{"formula": "amorphous phase of In-Ga-Zn-O with 3:2:1 cation stoichiometry", "case": "Ga atom (bonded to 4 O; to 5 O without the defect; 2.04 Å from the defect) at an O vacancy (charge +2; the missing O was bonded to 2 In, 1 Ga and 1 Zn; nearest metals Ga at 2.0 Å, In at 2.1 Å, Zn at 2.2 Å, In at 2.2 Å and In at 3.4 Å)", "xc": "HSE06 on r²SCAN geometries", "remark": "such values missed their lab check; a learned potential made the glass; the sign means little, as η is near 1", "quadrupole interaction constant C_Q of the ⁷¹Ga nucleus [MHz]": -25.8}
{"formula": "O vacancy with added NH near the interface of amorphous SiO₂ on amorphous InGaZnO₄", "case": "distance from interface 2 into the amorphous InGaZnO₄: 0.7 Å", "xc": "DFT-r2SCAN", "remark": "one site in one model; a lower structure may be missing; not checked against measurements", "E_bind (>0 = bound) relative to free NH•, charge +2 before and after [eV]": 2.41, "Eb vs. free NH radical (EF = E_VBM of a-InGaZnO₄, positive if bound) [eV]": 2.41, "energy gained on binding a free NH radical with the Fermi energy at midgap in amorphous InGaZnO₄ [eV]": 2.80, "energy gained on binding a free NH radical with the Fermi level at the bottom of the amorphous InGaZnO₄ conduction band [eV]": 4.31}
{"formula": "Mo solute atom at the [11̄0]-axis Σ3 symmetric tilt CSL boundary on the (111) plane of bcc W", "case": "minimum-energy interstitial configuration, one solute per 0.70 nm²", "xc": "DFT-r2SCAN", "remark": "this method missed its lab check", "dopant or impurity segregation energy, bulk W substitutional site as zero (negative if trapped) [eV]": 1.12}
{"formula": "Ge4SeS3", "sg": "P-1", "case": "Cl on S's site, an ordered alloy, on the 2i site with 3 Ge neighbours at a mean 2.44 Å", "xc": "DFT-HSE06", "nearest-neighbour Cl–Ge distance, charge state +1 [Å]": 2.53, "off-center displacement of Cl (charge state +1) [Å]": 0.10, "nearest-neighbour Cl–Ge distance, charge state -1 [Å]": 2.43, "off-center displacement of Cl (charge state -1) [Å]": 0.46}
{"formula": "gas-phase dissociative electron attachment e⁻ + Cu(dmae)2 → Cu(dmae) + dmae⁻", "case": "dmae: 2-dimethylaminoethoxo", "xc": "B2GP-PLYP-D3(BJ)//ωB97X-D3(BJ)", "remark": "not checked against measurements", "thermochemical threshold at 0 K [eV]": 1.45}
{"formula": "MgZnO₂ in space group Pmc2₁ with 3.12% In substitution on the Zn sublattice, 6.6×10²⁰ cm⁻³", "case": "atomically ordered alloy, neutral dopants on a regular lattice, r2SCAN cell of the dopant-free crystal, SOC off", "xc": "LAK on r²SCAN geometries", "remark": "not checked against measurements", "v_doped/v_undoped (band velocity at the Fermi surface, supercell folding corrected)": 0.96, "Bloch spectral weight of the unfolded band at the Fermi level EF [%]": 83, "proportion of the band's wavefunction weight on In sites at E = EF [%]": 14, "site-projected band weight at the Fermi surface (replaced atom, before doping) [%]": 1.0}
{"formula": "the reaction Ru(CH2CHCHCH2)(CO)3* → Ru(CH2CHCHCH2)(CO)2* + CO* on Ru(0001) precovered with 10.1 H per nm²", "case": "1.59 nm² cell", "xc": "r²SCAN+rVV10//rev-vdW-DF2", "remark": "the same calculation in rev-vdW-DF2 missed its lab check on clean surfaces' barriers; a ligand is bound by another atom than usual; the search may have missed a lower arrangement of the layer", "activation energy from the adsorbed reactant [eV]": 0.45}
{"formula": "aqueous-phase H₂O₂/HCl oxidation of the Si–Si bond in a SiH₂(SiH₃)-SiH₃ cluster representing silicon", "case": "+3 explicit H2O, [preassociated etchant] = 1 M, one-step oxidation", "xc": "ωB97M-V/C-PCM//B3LYP-D4", "remark": "this method missed its lab check", "log₁₀(k_TST/s⁻¹) per bond (25 °C, [preassociated etchant] = 1 M)": -11.6}
{"formula": "amorphous SiO₂ with 4.1 × 10¹⁴ OH groups/cm²", "case": "reaction O-H* + O-Al(OMe)2* → (O)2Al(OMe)* + MeOH (later ligand exchange; following O-H* + Al(OMe)3 → O-Al(OMe)2* + MeOH; the grafted Al is bonded to one O and one OH of the surface), in-plane supercell area of 1.45 nm²", "xc": "HSE06-D3(BJ)//r²SCAN+rVV10 with a ωB97M-V cluster correction", "remark": "r2SCAN+rVV10 missed its lab check on barriers; one patch of a glass that a learned potential made", "barrier height ΔE‡ [eV]": 0.23, "reverse barrier from the adsorbed products [eV]": 0.36, "overall kinetic barrier (largest E_later − E_earlier over all pairs of states, counting desorption) [eV]": 1.67}
{"formula": "zinc-blende Si₀.₅Ge₀.₅", "sg": "F4̄3m", "case": "boron–phosphorus complex (BGe–PGe), an ordered alloy, charge 0, Cs symmetry, local vibrational mode: the 7th highest of 10, in a phonon gap", "xc": "DFT-r2SCAN", "remark": "its lab check passed, but had no case like this", "Δω_harm (¹¹B→¹⁰B at defect B) [cm⁻¹]": 1.1}
{"formula": "bare Cu(111) surface", "case": "band of the C-H stretch of CH3 bonded to N (mixed with the symmetric C-H stretch of CH3 bonded to Si; 2 modes per cell) at the reacting site after the step SiMe3(NMe2) → SiMe3* + NMe2*, in-plane cell area of 0.9 nm²", "xc": "DFT-PBEsol", "remark": "such values missed their lab check in r2SCAN+rVV10; the product may have lower forms", "harmonic vibrational frequency (intensity-weighted average) [cm⁻¹]": 2896}
{"formula": "aqueous oxidation of the Si-B bond of SiH2(OH)-BH3⁻ (a cluster model of boron-doped silicon) by ClO⁻", "case": "single-step oxidation in 1 M etchant, 3 extra water molecules treated explicitly", "xc": "B3LYP-D4/C-PCM", "remark": "this method missed its lab check; continuum solvation is poor at so high a charge; only the oxidant's O transfer was searched, and its Cl transfer may be much faster", "Gibbs free energy increase at 25 °C between the two points that define the ωB97M-V barrier [kJ/mol]": 76.6}